{"compound": "LiAlS2", "space_group": "R-3m", "method": "DFT-LDA", "elastic constant C13 [GPa]": 26.21, "elastic constant C33 [GPa]": 111.0, "elastic constant C44 [GPa]": 39.10, "Poisson's ratio (Voigt–Reuss–Hill average)": 0.204, "aggregate compressional wave velocity VP [km/s]": 7.236, "vt (polycrystal) [km/s]": 4.412}
{"compound": "AuCuSn2", "space_group": "P-3m1", "method": "optB88-vdW", "elastic constant C13 [GPa]": 53.66, "elastic constant C33 [GPa]": 136.2, "elastic constant C44 [GPa]": 35.91}
{"compound": "YGaN2", "space_group": "R-3m", "method": "DFT (PBEsol)", "elastic constant C13 [GPa]": 99.92, "elastic constant C33 [GPa]": 344.5, "elastic constant C44 [GPa]": 61.59, "Poisson's ratio (Voigt–Reuss–Hill average)": 0.385, "aggregate compressional wave velocity VP [km/s]": 6.144, "vt (polycrystal) [km/s]": 2.656}
{"compound": "SnSi5C6", "space_group": "P3m1", "method": "DFT (PBE)", "elastic constant C13 [GPa]": 54.31, "elastic constant C33 [GPa]": 481.2, "elastic constant C44 [GPa]": 128.7, "Poisson's ratio (Voigt–Reuss–Hill average)": 0.181, "Vickers hardness (empirical model) [GPa]": 23.47, "aggregate compressional wave velocity VP [km/s]": 9.967}
{"compound": "InScN2", "space_group": "P3m1", "method": "r2SCAN meta-GGA", "elastic constant C13 [GPa]": 114.9, "elastic constant C33 [GPa]": 130.2, "elastic constant C44 [GPa]": 62.65}
{"compound": "Ga3PAs2", "space_group": "P3m1", "method": "DFT (PBE)", "elastic constant C13 [GPa]": 31.71, "elastic constant C33 [GPa]": 140.0, "elastic constant C44 [GPa]": 37.98, "Poisson's ratio (Voigt–Reuss–Hill average)": 0.239, "Vickers hardness (empirical model) [GPa]": 6.449, "aggregate compressional wave velocity VP [km/s]": 5.159}
{"compound": "Ni2AsSb", "space_group": "P-6m2", "method": "DFT (PBE)", "elastic constant C13 [GPa]": 90.47, "elastic constant C33 [GPa]": 182.3, "elastic constant C44 [GPa]": 42.17, "Poisson's ratio (Voigt–Reuss–Hill average)": 0.350, "aggregate compressional wave velocity VP [km/s]": 4.660, "vt (polycrystal) [km/s]": 2.239}
{"compound": "MgZnSe2", "space_group": "P3m1", "method": "DFT (PBEsol)", "elastic constant C13 [GPa]": 36.75, "elastic constant C33 [GPa]": 96.20, "elastic constant C44 [GPa]": 15.21}